{"formula": "SrMg6Au4", "sg": "P-6m2, no. 187", "case": "neutral O_i, 33-atom cell", "xc": "DFT (r2SCAN)", "electronic density of states near the Fermi level (within about 0.4 eV) [states/eV per atom]": 0.374}
{"formula": "V2Ir9Zn", "sg": "P4/mmm", "case": "Cu substituting for Zn, 1 in 4", "xc": "DFT (r2SCAN)", "electronic density of states near the Fermi level (within about 0.4 eV) [states/eV per atom]": 0.739}
{"formula": "HfZrNb2Sn2", "sg": "I4mm, no. 107", "xc": "AM05", "electronic density of states near the Fermi level (within about 0.4 eV) [states/eV per atom]": 0.592}
{"formula": "Ag3VF8", "sg": "C222, no. 21", "xc": "DFT (PBEsol)", "electronic density of states near the Fermi level (within about 0.4 eV) [states/eV per atom]": 0.519}
{"formula": "TiNb3Mo4", "sg": "Pmmm, no. 47", "case": "Nb-site vanadium (site 1 of 2), 1 in 12", "xc": "r2SCAN+SOC", "electronic density of states near the Fermi level (within about 0.4 eV) [states/eV per atom]": 0.947}
{"formula": "Ta2CN", "sg": "P-6m2, no. 187", "xc": "DFT (r2SCAN)", "electronic density of states near the Fermi level (within about 0.4 eV) [states/eV per atom]": 0.492}
{"formula": "FrGaP", "sg": "Immm, no. 71", "case": "Si_P, 25% Si", "xc": "hybrid DFT (HSE06)", "electronic density of states near the Fermi level (within about 0.4 eV) [states/eV per atom]": 0.243}
{"formula": "IrRh4Al5", "sg": "P4/mmm, no. 123", "case": "neutral H_i, 40-atom cell", "xc": "r2SCAN+SOC", "electronic density of states near the Fermi level (within about 0.4 eV) [states/eV per atom]": 0.328}
{"formula": "Fr2NbF6", "sg": "P-3m1, no. 164", "xc": "DFT (PBEsol)", "electronic density of states near the Fermi level (within about 0.4 eV) [states/eV per atom]": 0.920}
{"formula": "Ni3Cu", "sg": "Cmmm, no. 65", "xc": "DFT (r2SCAN)", "electronic density of states near the Fermi level (within about 0.4 eV) [states/eV per atom]": 1.042, "DOS spin polarization near EF [%]": -67.54, "largest local magnetic moment (spin contribution) [μ_B]": 0.702}
{"formula": "manganese distannide (MnSn2)", "sg": "I4/mcm, no. 140", "case": "Lu_Sn, 1 in 16", "xc": "mBEEF", "electronic density of states near the Fermi level (within about 0.4 eV) [states/eV per atom]": 0.622, "DOS spin polarization near EF [%]": -33.38, "cell spin magnetic moment [μ_B]": 27.84, "largest local magnetic moment (spin contribution) [μ_B]": 3.736}
{"formula": "Mg2Ti3AlS8", "sg": "R-3m", "case": "neutral Al-on-Ti antisite, 28-atom cell", "xc": "hybrid DFT (HSE06)", "electronic density of states near the Fermi level (within about 0.4 eV) [states/eV per atom]": 0.002, "cell spin magnetic moment [μ_B]": 5, "largest local magnetic moment (spin contribution) [μ_B]": 0.863}
{"formula": "AuInCr4S8", "sg": "F-43m", "case": "neutral Cr vacancy, 28-atom cell", "xc": "DFT (PBEsol)", "electronic density of states near the Fermi level (within about 0.4 eV) [states/eV per atom]": 0.318, "DOS spin polarization near EF [%]": 76.47, "cell spin magnetic moment [μ_B]": 17.96, "largest local magnetic moment (spin contribution) [μ_B]": 2.717}
{"formula": "Rh5GaS8", "sg": "F222, no. 22", "case": "Se_S (next to 1 Ga and 3 Rh), 1 in 16", "xc": "r2SCAN+rVV10", "electronic density of states near the Fermi level (within about 0.4 eV) [states/eV per atom]": 0.327}
{"formula": "Zr2Ti3CrN6", "sg": "Amm2, no. 38", "xc": "hybrid DFT (HSE06)", "electronic density of states near the Fermi level (within about 0.4 eV) [states/eV per atom]": 0.267, "DOS spin polarization near EF [%]": -6.11, "largest local magnetic moment (spin contribution) [μ_B]": 2.764}
{"formula": "Ni7GaAs2", "sg": "I4/mmm, no. 139", "case": "P_As, 1 in 10", "xc": "DFT (PBEsol)", "electronic density of states near the Fermi level (within about 0.4 eV) [states/eV per atom]": 0.572}
{"formula": "NbW3Se5Te3", "sg": "Cm", "case": "neutral Te vacancy (site 3 of 3), 24-atom cell", "xc": "hybrid DFT (HSE06)", "electronic density of states near the Fermi level (within about 0.4 eV) [states/eV per atom]": 0.285}
{"formula": "TaW3Mo", "sg": "Fmm2, no. 42", "xc": "SOGGA", "electronic density of states near the Fermi level (within about 0.4 eV) [states/eV per atom]": 0.461}
{"formula": "Sc2PSb", "sg": "C2/m, no. 12", "xc": "HSEsol+SOC", "electronic density of states near the Fermi level (within about 0.4 eV) [states/eV per atom]": 0.163}
{"formula": "L12 FePd3", "sg": "Pm-3m, no. 221", "expt.": "ordered moment 2.73 μB (Cu3Au type, for Fe, 300 K, neutron diffraction and magnetization)", "xc": "BEEF-vdW", "electronic density of states near the Fermi level (within about 0.4 eV) [states/eV per atom]": 1.065, "DOS spin polarization near EF [%]": -56.62, "largest local magnetic moment (spin contribution) [μ_B]": 3.305}
{"formula": "indium bismuthide (InBi)", "sg": "P4/nmm, no. 129", "case": "S_Bi, 1 in 16", "xc": "DFT (PBEsol)", "electronic density of states near the Fermi level (within about 0.4 eV) [states/eV per atom]": 0.354}
{"formula": "Ti6NO2", "sg": "P-31m, no. 162", "xc": "BLYP", "electronic density of states near the Fermi level (within about 0.4 eV) [states/eV per atom]": 0.717}
{"formula": "niobium diselenide (NbSe2)", "sg": "Cm, no. 8", "case": "As_Se (site 2 of 2), 1 in 24", "xc": "HSE06+D3(BJ)", "remark": "doubtful: the cells may differ in a second way, such as a distortion that only some of them made, so their differences needn't come from the stated change", "electronic density of states near the Fermi level (within about 0.4 eV) [states/eV per atom]": 0.409}
{"formula": "Mg4Au5Cu", "sg": "P4/mmm, no. 123", "case": "Mn_Mg (14-fold site), 12.5% Mn", "xc": "AM05", "electronic density of states near the Fermi level (within about 0.4 eV) [states/eV per atom]": 0.307, "DOS spin polarization near EF [%]": -12.16, "cell spin magnetic moment [μ_B]": 4.096, "largest local magnetic moment (spin contribution) [μ_B]": 3.903}